Q: What does r²SCAN+U give for the thallium manganese fluoride Tl₂Mn₃F₈ [C2/m]?
A: The effective mass of electrons is 0.68 m₀.

Q: What does r²SCAN give for the Cs-Rb-Au compound CsRb₂Au₃ [P4/mmm]?
A: The calculated energy gap is 0.77 eV.